Computed values

[r²SCAN] Ba3Al2O6 (P2_1/c, monoclinic), without spin polarization: cell volume per atom = 16.3 Å³ per atom
[r²SCAN] DyCd2 (P6/mmm): modulus of elasticity in shear = 35 GPa, Young's modulus = 88 GPa
[Boltzmann equation in r2SCAN] Ba2IrO5 (Pnma, orthorhombic), temperature: 900: average phonon linewidth-to-frequency ratio at 900 K from the Boltzmann transport equation with r2SCAN = 12.08 %
[r²SCAN] ScNiSi (Pnma, orthorhombic): average interband ε2 from 800 to 2500 nm = 24.8, spectrally averaged (700–1350 nm) volume-normalised absorption of a small nanosphere in water = 6.7 μm² per μm³, spectrally averaged (400–700 nm) volume-normalised absorption of a small nanosphere in water = 15.5 μm² per μm³
[r2SCAN+rVV10] HfH2S (P-3m1, trigonal), temperature: 300: lattice thermal conductivity along the most conductive direction at 300 K (BTE, r2SCAN) = 17.20 W/m·K, isotopically pure average lattice thermal conductivity at 300 K (r2SCAN, BTE) = 13.13 W/m·K, fractional four-phonon contribution to the inverse lifetime of heat-carrying phonons at 300 K from Boltzmann transport theory at the r2SCAN level = 8.6 %, phonon mean free path at 50% cumulative lattice thermal conductivity at 300 K (BTE, r2SCAN) = 45.4 nm, κph,a (300 K, r2SCAN BTE) = 17.20 W/m·K, BTE-calculated b-direction phonon thermal conductivity κph at 300 K in r2SCAN = 17.20 W/m·K
[phonons at Γ and the response to a field (r2SCAN)] La4Bi2O9 (P1): εs (AMSET input) = 17.9, effective polar-mode energy Epo = 52 meV
[r²SCAN] RbPrO2 (R-3m, rhombohedral): cell volume per atom = 19.3 Å³ per atom
[r²SCAN] V3Al2C (P4_132, cubic): E_form = -0.47 eV per atom
[r²SCAN] Pb4Zr3TiO12 (I4mm, tetragonal): cell volume per atom = 14.2 Å³ per atom
[HSE] GeCl (R-3m, rhombohedral): cell volume per atom = 31.0 Å³ per atom
[r2SCAN+rVV10] Cu2GeTe3 (Imm2, orthorhombic): E_form = -0.10 eV per atom; vs measured: Cu2GeTe3 (phase not stated): formation enthalpy = -92 kJ/mol (298 K, EMF)
[r2SCAN+rVV10] ZnAlPS (R3m, rhombohedral): theoretical density = 3.25 g/cm3, energy above the lowest-energy combination of other phases = -8 meV/atom, cohesive energy = 3.87 eV per atom
[r2SCAN+rVV10 with independent particles and HSE06's gap, where absorption reaches 1 per μm] CuZn2InSe4 (I-42m): threshold energy hν for an absorption coefficient of 1 per micron = 1.51 eV
[r²SCAN] (211)-oriented LiCuIn2Se4 surface (I-4, tetragonal): surface energy γ = 0.57 J/m2
[r2SCAN+rVV10] (110)-oriented In5Te6 surface (C2/m, monoclinic): work function φ = 4.58 eV
[r2SCAN+U] cubic ZrV2O7 (Pa-3, cubic): cell volume per atom = 17.7 Å³ per atom
[linear response in r2SCAN] HoScOs (Pnma, orthorhombic): λe-ph = 0.18
[r2SCAN0] ScAlO3 perovskite (Pnma, orthorhombic): E_form = -3.66 eV per atom
[HSE] AlThSbO6 (P312, trigonal): calculated lowest direct bandgap = 6.02 eV, theoretical density = 7.05 g/cm3, energy above the lowest-energy combination of other phases = 12 meV/atom
[r2SCANh] Sr2GaSbO6 (I4/m): total magnetic moment per atom = 0.00 μB per atom
[r2SCAN+rVV10] (201)-oriented Dy2ZnS4 surface (Pnma, orthorhombic): surface energy γ = 0.87 J/m2
[r²SCAN] CaLaGe3 (Fmmm, orthorhombic): E_form = -0.75 eV per atom
[r2SCAN, on the structure from HSE06, of the electrons alone, at long wavelengths] tetragonal SrMoO4: refractive index from the r2SCAN meta-GGA = 1.840, r²SCAN-calculated refractive index anisotropy Δn = 0.001; vs measured: refractive index = 1.94 (scheelite, single crystal)
[HSE] Bi2FeO6 (P-1, triclinic): calculated lowest direct bandgap = 2.09 eV